First-principles data

Crystal  Functional  Shortest bond from adsorbate B to surface Rh [Å]  B-O bond length within the adsorbate [Å]
adsorbed BO on Rh(111)  rev-vdW-DF2  2.17  1.24